Calculated properties

formula & symmetry & method & result \\
\hline
La6NiGe2 & P-62m & r2SCAN & elastic constant (C11) 79.4 GPa; elastic constant (C12) 40.4 GPa; elastic constant (C13) 36.5 GPa; elastic constant (C33) 82.2 GPa; elastic constant (C44) 29.1 GPa \\
rhombohedral Rb2Mg(CO3)2 & R-3m & r2SCAN & elastic constant (C11) 152 GPa; elastic constant (C12) 53.7 GPa; elastic constant (C13) 30.8 GPa; elastic constant (C33) 49.8 GPa; elastic constant (C44) 12.0 GPa; elastic constant (C14) 1.3 GPa \\
monoclinic Rb3BP2 & C2/c & r²SCAN+rVV10 & elastic constant (C46) 2.4 GPa \\
orthorhombic tungsten cobalt boride (W2CoB2) & Immm & r2SCAN & elastic constant (C11) 594 GPa; elastic constant (C12) 244 GPa; elastic constant (C13) 252 GPa; elastic constant (C22) 644 GPa; elastic constant (C23) 180 GPa; elastic constant (C33) 637 GPa \\
monoclinic copper arsenide (CuAs2) & P2_1/c & r2SCAN & elastic constant (C44) 55.4 GPa; elastic constant (C55) 53.8 GPa; elastic constant (C66) 42.5 GPa; elastic constant (C15) 4.4 GPa; elastic constant (C25) -5.4 GPa; elastic constant (C35) -11.7 GPa \\
trigonal niobium gallium nitride (Nb10Ga6N) & P-31m & r2SCAN & elastic constant (C11) 345 GPa; elastic constant (C12) 124 GPa; elastic constant (C13) 101 GPa; elastic constant (C33) 322 GPa; elastic constant (C44) 110 GPa; elastic constant (C15) 16.3 GPa \\
Sr2HfVO6 & C2/m & r²SCAN+U & elastic constant (C46) -7.7 GPa \\
Ta2NbPt3 & Pmma & r2SCAN & elastic constant (C11) 474 GPa; elastic constant (C12) 133 GPa; elastic constant (C13) 170 GPa; elastic constant (C22) 490 GPa; elastic constant (C23) 151 GPa; elastic constant (C33) 467 GPa \\
monoclinic Y4AlTeSe2 & P2/m & r²SCAN+rVV10 & elastic constant (C44) 58.5 GPa; elastic constant (C55) 55.3 GPa; elastic constant (C66) 42.6 GPa; elastic constant (C15) -17.1 GPa; elastic constant (C25) 25.9 GPa; elastic constant (C35) 6.2 GPa \\
orthorhombic yttrium zinc antimonide (Y2ZnSb) & Amm2 & r²SCAN+rVV10 & elastic constant (C44) 42.1 GPa; elastic constant (C55) 38.0 GPa; elastic constant (C66) 80.0 GPa \\
tetragonal Y4Cu3O4S4 & I-42m & r2SCAN & elastic constant (C11) 178 GPa; elastic constant (C12) 64.5 GPa; elastic constant (C13) 59.3 GPa; elastic constant (C33) 109 GPa; elastic constant (C44) 30.7 GPa; elastic constant (C66) 60.2 GPa \\
orthorhombic iron gallium germanide (Fe5Ga3Ge2) & Cmcm & r2SCAN & elastic constant (C44) 55.1 GPa; elastic constant (C55) 58.6 GPa; elastic constant (C66) 85.5 GPa \\